First-principles data

PBE gives cubic CoIrMn$_{6}$N$_{2}$ [Fm$\bar{3}$m] a volume of 10.6 Å3/atom.
r²SCAN gives hexagonal ordered PdTe$_{0.5}$Se$_{0.5}$ [P$\bar{6}$m2] (at a pressure of 3 GPa) a near-Fermi-level density of states (DOS, window half-width ≈ 0.4 eV) of 0.676 states/eV per atom.
PET-MAD-S 1.6 (machine-learned potential) predicts that trigonal ordered CdS$_{0.5}$Se$_{0.5}$ [P3m1] (+1.5% axial strain in the [11$\bar{2}$0] direction) has a strain energy E$_{s}$ of 0.830 meV per atom and a uniaxial tensile stress (negative in compression) of 0.685 GPa.
MS2 predicts that tetragonal MoZrHf$_{2}$N$_{4}$ [P4mm] (at a pressure of 6 GPa) has a near-Fermi-level density of states (DOS, window half-width ≈ 0.2 eV) of 0.417 states/eV per atom.